Crystal, Case, Functional, Remark, Activation energy from the adsorbed reactant [eV]
reaction MoCp(CO)2(NO)* → MoCp(CO)(NO)* + CO* on Mo(321) precovered with 10.8 NH per nm², 1.67 nm² cell, rev-vdW-DF2, this method missed its lab check on clean surfaces' barriers; the surface itself rearranges; an adsorbed state may be short-lived; it may split as it lands; the saddle has no imaginary mode on a rigid slab; an earlier saddle may be higher; the top lies below the separated reactants or products, -0.10